Simulation summary

Na₃Sr₂SbO₆ (space group C2/m) by the study of doping limits (r2SCAN, against HSE06's band edges) -> depth of the n-type pinning level below the bottom of the conduction band 1.25 eV, p-type pinning energy relative to the VBM 1.23 eV
GaAsO4 (space group C2221) by the study of doping limits (r2SCAN, against HSE06's band edges) -> depth of the n-type pinning level below the bottom of the conduction band 0.20 eV, p-type pinning energy relative to the VBM 1.75 eV
Cu₃TaSe₂S₂ (space group Cmm2) by the study of doping limits (r2SCAN, against HSE06's band edges) -> depth of the n-type pinning level below the bottom of the conduction band 0.80 eV, p-type pinning energy relative to the VBM -0.34 eV, larger of the doping-limit offsets EC − E_lim(n) and E_lim(p) − EV 0.80 eV
tin disulfide (space group Fd-3m) by the study of doping limits (r2SCAN, against HSE06's band edges) -> depth of the n-type pinning level below the bottom of the conduction band -0.92 eV, p-type pinning energy relative to the VBM 0.73 eV, min(n-type doping limit below CBM, p-type doping limit above VBM) -0.92 eV
CdGaAlTe4 (space group I-4) by the study of doping limits (r2SCAN, against HSE06's band edges) -> depth of the n-type pinning level below the bottom of the conduction band 0.49 eV, p-type pinning energy relative to the VBM 0.43 eV, larger of the doping-limit offsets EC − E_lim(n) and E_lim(p) − EV 0.49 eV
CsTa(PO₄)₂ (space group C2/m) by the study of doping limits (r2SCAN, against HSE06's band edges) -> depth of the n-type pinning level below the bottom of the conduction band 0.05 eV, p-type pinning energy relative to the VBM 1.15 eV
CuMgVO₄ (space group Cmcm) by the study of doping limits (r2SCAN, against HSE06's band edges) -> depth of the n-type pinning level below the bottom of the conduction band 1.43 eV, p-type pinning energy relative to the VBM 0.17 eV
PrTa₃O₉ (space group P2₁/m) by the study of doping limits (r2SCAN, against HSE06's band edges) -> depth of the n-type pinning level below the bottom of the conduction band 0.06 eV, p-type pinning energy relative to the VBM 2.16 eV
galena (lead sulfide) (space group Fm-3m) by the study of doping limits (r2SCAN+rVV10, against HSE06's band edges) -> depth of the n-type pinning level below the bottom of the conduction band -0.24 eV, p-type pinning energy relative to the VBM -0.63 eV
Ga₂AlP₃ (space group I-4m2) by the study of doping limits (r2SCAN, against HSE06's band edges) -> depth of the n-type pinning level below the bottom of the conduction band -0.32 eV, p-type pinning energy relative to the VBM -0.33 eV
CaSiP2 (space group P41212) by the study of doping limits (r2SCAN, against HSE06's band edges) -> depth of the n-type pinning level below the bottom of the conduction band 0.31 eV, p-type pinning energy relative to the VBM 0.30 eV
Zn₂PtO₄ (space group Imma) by the study of doping limits (r2SCAN, against HSE06's band edges) -> depth of the n-type pinning level below the bottom of the conduction band 0.77 eV, p-type pinning energy relative to the VBM 0.36 eV, min(n-type doping limit below CBM, p-type doping limit above VBM) 0.36 eV
cubic spinel zinc indate by the study of doping limits (r2SCAN, against HSE06's band edges) -> depth of the n-type pinning level below the bottom of the conduction band -0.90 eV, p-type pinning energy relative to the VBM 2.04 eV
Ge₂BP (space group I-42d) by the study of doping limits (r2SCAN, against HSE06's band edges) -> depth of the n-type pinning level below the bottom of the conduction band -0.39 eV, p-type pinning energy relative to the VBM 0.04 eV, larger of the doping-limit offsets EC − E_lim(n) and E_lim(p) − EV 0.04 eV
rhombohedral aluminum carbide by the study of doping limits (r2SCAN, against HSE06's band edges) -> depth of the n-type pinning level below the bottom of the conduction band -0.32 eV, p-type pinning energy relative to the VBM 0.00 eV, min(n-type doping limit below CBM, p-type doping limit above VBM) -0.32 eV
SrCa₂In₆O₁₂ (space group P-6) by the study of doping limits (r2SCAN, against HSE06's band edges) -> depth of the n-type pinning level below the bottom of the conduction band 0.89 eV, p-type pinning energy relative to the VBM 1.28 eV
arsenic triselenide (space group P2₁/c) by the study of doping limits (r2SCAN+rVV10, against HSE06's band edges) -> depth of the n-type pinning level below the bottom of the conduction band 0.232 eV, p-type pinning energy relative to the VBM -0.08 eV
K₄CdAs₂ (space group R-3m) by the study of doping limits (r2SCAN, against HSE06's band edges) -> depth of the n-type pinning level below the bottom of the conduction band -1.15 eV, p-type pinning energy relative to the VBM 0.63 eV
KAlTe₂ (space group I4/mcm) by the study of doping limits (r2SCAN, against HSE06's band edges) -> depth of the n-type pinning level below the bottom of the conduction band 0.65 eV
Ruddlesden-Popper barium orthostannate by the study of doping limits (r2SCAN, against HSE06's band edges) -> depth of the n-type pinning level below the bottom of the conduction band -0.02 eV, p-type pinning energy relative to the VBM 0.78 eV
cadmium pyroborate (space group P-1) by the study of doping limits (r2SCAN, against HSE06's band edges) -> depth of the n-type pinning level below the bottom of the conduction band 0.31 eV, p-type pinning energy relative to the VBM 0.89 eV
AlGeP (space group P3m1) by the study of doping limits (r2SCAN, against HSE06's band edges) -> depth of the n-type pinning level below the bottom of the conduction band -0.36 eV
BiZn2VO6 (space group P-1) by the study of doping limits (r2SCAN, against HSE06's band edges) -> depth of the n-type pinning level below the bottom of the conduction band 0.44 eV, p-type pinning energy relative to the VBM 1.22 eV
BaHfN2 (space group P4/nmm) by the study of doping limits (r2SCAN, against HSE06's band edges) -> depth of the n-type pinning level below the bottom of the conduction band -0.84 eV, p-type pinning energy relative to the VBM 0.33 eV, min(n-type doping limit below CBM, p-type doping limit above VBM) -0.84 eV